Calculated properties

The 197Au Mössbauer spectrum of La2Pd3AuSi4 [P-4m2] was studied in DFT-r2SCAN, where its Au quadrupole splitting equals -0.88 mm/s, its Vzz(Au) equals -8.30 ×10²¹ V/m² and its asymmetry parameter η of the Au EFG tensor equals 0.00.

SrVF4 [C2/c] was studied in r²SCAN + SOC, where its orbital magnetic moment of vanadium with spins along [101] equals -0.028 μB.

CaEuO2H2Br2 [P3m1] was studied in r²SCAN + SOC, where its Eu orbital magnetic moment (spin quantization axis along c) equals -0.032 μB and its mL(Eu) with spins along the a direction equals -0.014 μB.

Within DFT-r2SCAN, Ca on La's site next to Sr on La's site in rhombohedral LaAlO3 [R-3c] is found to have a binding energy for (Ca_{La}-Sr_{La})′′ from Ca_{La}′ + Sr_{La}′ (isolated defects minus complex) of -0.15 eV.

Within DFT-r2SCAN, a random alloy of Ir0.5Ti0.5O2 [P42/mnm] is found to have a heat of formation of -2.09 eV/atom.

Within DFT-r2SCAN, Al2CuAgS4 [I-42m] (remark: signs depend on the cell's orientation) is found to have an electro-optic tensor element r63 of -0.40 pm/V and an electro-optic tensor element r41 of 0.08 pm/V.

Within DFT-r2SCAN, ZnAl2Se2S2 [C2] is found to have an rms vibrational amplitude of zinc along a single axis at T = 298 K of 0.109 Å, an rms vibrational amplitude of aluminum along a single axis at T = 298 K of 0.095 Å, an rms vibrational amplitude of selenium along a single axis at T = 298 K of 0.096 Å and an rms vibrational amplitude of sulfur along a single axis at T = 298 K of 0.097 Å.

Within DFT-r2SCAN, Mn2NbTi3 [P4/mmm] is found to have a mean spins by Hirshfeld partitioning (Mn) of 1.27 μB.

Within DFT-r2SCAN, amorphous Sc0.7Si0.3O1.65 on GaN (remark: a learned potential made the glass) is found to have a dielectric film density of 3.206 g/cm3 and an ε_inf (insulator) of 3.405.

Within DFT-r2SCAN, FeMn5Nb6 [Immm] is found to have an energy above hull (E_hull) of 82 meV per atom.

Hole transport in Sr5Si2N6 [C2/c] was studied in HSE06 + SOC, where its largest ratio of power factor to scattering time at 600 K equals 15 ×10¹⁰ W/(m K² s) and its largest ratio of power factor to scattering time at 900 K equals 19 ×10¹⁰ W/(m K² s).

η-Ni3Ti [P6_3/mmc] was studied in r²SCAN + SOC (remark: The undoped crystal's own electrons and holes change the coefficient by 10 μV/K or more up to 10²¹ per cm³ at 300 K, up to 10²¹ at 600 K and up to 10²¹ at 900 K, and the second set's often at heavier doping and lower temperature too. Those values, of which some even have their sign reversed, hang on the overlap, and on giving electrons and holes the same relaxation time), where its intrinsic Seebeck coefficient at 900 K equals 9 uV/K.

Within DFT-r2SCAN, NiBe [Pm-3m] is found to have a lowest bulk plasmon energy of 17.83 eV.

MgMn5TiP6O24 [P1] was studied in r²SCAN+U shifted to the HSE06 gap, where its E_onset (direct absorption, α = 10/μm) equals 4.08 eV.

Within GW (G0W0@r²SCAN), SrYCuSe3 [Cmcm] is found to have a calculated band-gap energy of 2.31 eV.

Ni4N [Pm-3m] was studied in DFT-r2SCAN, where its colour parameter L* equals 69, its colour parameter a* equals 8, its yellowness (b*) equals 6 and its CIELAB chroma equals 10.

Within DFT-r2SCAN, MnNa3H6 [Fm-3m] is found to have a nearest-neighbour bond length d(Mn–H) of 1.64 Å and a nearest-neighbour bond length d(Na–H) of 2.13 Å.

Ga3Rh4Cr [R-3m] was studied in r²SCAN + SOC, where its orbital moment of Cr with magnetisation in the [0.50 1 0.39] direction equals 0.019 μB and its orbital moment of Cr with magnetisation in the [0.50 1 −0.08] direction equals 0.021 μB.

L10 GaMn [P4/mmm] was studied in r²SCAN + SOC, where its Mn orbital magnetic moment (spin quantization axis along c) equals 0.014 μB and its mL(Mn) with spins along the a direction equals 0.010 μB.

Within DFT-r2SCAN, the 197Au nuclear gamma resonance (NGR) spectrum of Au2Ni4Ge7 [C2/m] is found to have an Au quadrupole splitting of -2.73 mm/s, a Vzz(Au) of -22.9 ×10²¹ V/m² and an asymmetry parameter η of the Au EFG tensor of 0.90.

Within DFT-r2SCAN, Ga2ZnBa8 [C2/m] is found to have a Vzz(Zn) of 1.21 ×10²¹ V/m², an asymmetry parameter η of the Zn EFG tensor of 0.21, a modulus of the zinc nuclear quadrupole coupling e²Qq/h of 3.56 MHz, a highest nuclear quadrupole resonance frequency of zinc of 1.06 MHz, a Vzz(Ga) of -4.13 ×10²¹ V/m² and an asymmetry parameter η of the Ga EFG tensor of 0.61.

Within DFT-r2SCAN, Rb3BiF7 [Cm] is found to have a magnetic moment per atom of 0.00 Bohr magnetons per atom.

I4/mmm Ba2ZnN2(001) on Pbca ZnSb(010) was studied in r²SCAN+rVV10 with HSE06 band edges, where its Ev(Ba2ZnN2) - Ev(ZnSb) equals 0.19 eV and its Ec(Ba2ZnN2) - Ec(ZnSb) equals 0.80 eV.

Within DFT-r2SCAN, Pt3LaSi [P4mm] is found to have a Vzz(La) of 1.46 ×10²¹ V/m², a modulus of the lanthanum nuclear quadrupole coupling e²Qq/h of 7.26 MHz and a highest nuclear quadrupole resonance frequency of lanthanum of 1.56 MHz.

Te-site I in BaTe (barium monotelluride) [P6_3/mmc] (growth conditions most conducive to defect formation) was studied in r²SCAN+rVV10 with HSE06 band edges, where its ΔHf (EF = E_VBM + Eg/2) equals -0.78 eV.

Within r²SCAN+rVV10, rhombohedral As(0001) on top of α-GaF3(0001) is found to have a minimum interfacial distance of 3.05 Å and an interface dipole of -1.64 eV.

SrCuAs2 [I4/mmm] was studied in DFT-r2SCAN, where its luminous transmittance of a 10 nm thick film equals 58 %.

Within DFT-r2SCAN, Zn6Au2Ti [C2/m] is found to have a modulus of the gold nuclear quadrupole coupling e²Qq/h of 231 MHz and a highest nuclear quadrupole resonance frequency of gold of 116 MHz.

Within r²SCAN+rVV10, K2AuP [Cmcm] is found to have a modulus of the gold nuclear quadrupole coupling e²Qq/h of 759 MHz and a highest nuclear quadrupole resonance frequency of gold of 381 MHz.

Within DFT-r2SCAN, Sn3IrCo2Sc3 [P-62m] is found to have a Vzz(Ir) of 28.4 ×10²¹ V/m², an asymmetry parameter η of the Ir EFG tensor of 0.05, a modulus of the iridium nuclear quadrupole coupling e²Qq/h of 560 MHz and a highest nuclear quadrupole resonance frequency of iridium of 280 MHz.

YSGG (yttrium scandium gallium garnet) (at T = 600 K) was studied in DFT-r2SCAN, where its tunnelling contribution as a percentage of thermal conductivity equals 33.

Within r²SCAN+rVV10, ZnAl2TeSe3 [P1] is found to have a √⟨u_a²⟩ of Zn at 298 K of 0.115 Å, a square root of the b-axis mean-square displacement of Zn at 298 K of 0.113 Å, a 298 K rms displacement ⟨u_c²⟩^(1/2) of zinc atoms of 0.115 Å, a √⟨u_a²⟩ of Al at 298 K of 0.103 Å, a square root of the b-axis mean-square displacement of Al at 298 K of 0.104 Å and a 298 K rms displacement ⟨u_c²⟩^(1/2) of aluminum atoms of 0.098 Å.